Computed values

According to r²SCAN, Ni on Ti's site in TiAlN2 in I41/amd (an ordered alloy) (remark: not checked against measurements) has a heat of solution of nickel (references: bulk Ni and bulk Ti) of 3.53 eV.
According to DD-PBE0 on HSE06 geometries, Al_Ti in antiferrodistortive SrTiO3 (charge +1, spin 1, about C1 symmetry, nucleus: O with 1 Al at 1.87 Å, 1 Ti at 2.04 Å and 4 Sr at 2.76 to 2.81 Å, 2.58 Å from the atom with the most spin) (remark: some of the distortion may be the host's own) has an isotropic hyperfine interaction with the oxygen-17 nucleus of -13.2 MHz, an anisotropic ¹⁷O hyperfine coupling constant b (A∥ = a + 2b) of 10.2 MHz, an electric quadrupole interaction constant eQV_zz/h of O-17 of -1.58 MHz and a net spin within the atom's Voronoi cell of 0.244 electrons.
At the optB88-vdW//rev-vdW-DF2 level, the gas-to-solid reaction forming one Co(s) from Co(CH2CHCH2)(CO)3(g) and 1/2 H2(g), with 3/2 C2H4(g) and 3 CO(g) as by-products (remark: this method missed its lab check, putting depositions too far uphill) shows a ZPE-uncorrected reaction energy (electronic energies only) of 2.63 eV, a reaction free energy ΔG(T = 200 °C, p_i = 1 bar for each gas) of 0.36 eV, a reaction free energy ΔG(T = 300 °C, p_i = 1 bar for each gas) of -0.09 eV and a reaction free energy ΔG(T = 400 °C, p_i = 1 bar for each gas) of -0.52 eV.
According to r²SCAN molecular dynamics, the recoil ejection of O from the surface of α-cristobalite SiO2(101) with 4.9 Si-CH3 per nm² (kick along the outward normal to the O atom, which has 2 O-Si bonds to the surface and lies 2.45 Å below the highest atom, 1.63 nm² cell at 0 K) (remark: not checked against measurements) has a residual outward E_k of escaped O (est., E_recoil = 11.92 eV) of 0.11 eV and a residual outward E_k of escaped O (est., E_recoil = 13.62 eV) of 2.50 eV.
According to HSE06, a Zn atom (bonded to 4 O at 1.96 to 2.02 Å; 2.2 Å from the defect's centre; 1.5 Å into the amorphous In3GaZn2O8 from the interface) at an O vacancy (charge +2; 1.6 Å into the amorphous In3GaZn2O8 from the interface) in a stack of bilayer of a-HfO2 on top of a-In3GaZn2O8 (remark: one small model of the interface; includes a wider rearrangement of the stack) has an IAO partial charge on Zn in the ground state of 1.52 e.
At the rev-vdW-DF2 level, the PF3* → PF2* + F* step on the Ni-terminated δ-Ni2Si(100) slab (axes b < a < c) (remark: this method missed its lab check) shows an E_TS − E_IS, with the adsorbed reactant as initial state of 1.16 eV and an apparent activation energy relative to the gas-phase reactant of -0.48 eV.
According to ωB97M-V/SMD//B3LYP-D4, the second transition state in the aqueous cleavage of the Si-P bond of SiH2(OH)-PH2 (a cluster model of phosphorus-doped silicon) by F⁻ (3 further explicit waters, etchant at 1 mol/L, associative path; at this point: Si-P breaks) has a Si-P Wiberg bond order (bond to the leaving group) of 0.21, an IAO charge on the central Si atom of 1.38 e and an IAO charge on the leaving P of -0.61 e.
According to LDA on r²SCAN+rVV10 geometries, a SrRuO3/t-BaTiO3 (P4mm)/SrRuO3 (001) junction with RuO2-terminated electrodes at zero bias (short circuit) (17 cation planes thick, ending in BaO, cubic perovskite SrRuO3 strained to fit the film, abrupt single-domain model, with Ca in place of all the outermost cations at its top interface, polarized away from the top interface) (remark: not checked against measurements; sensitive to spin; a band edge is near the Fermi level in r2SCAN+rVV10, so carriers may spill into the film; sensitive to spin in the reference capacitor) has a top-contact Schottky barrier for electrons minus that of the stoichiometric contact of 0.02 eV.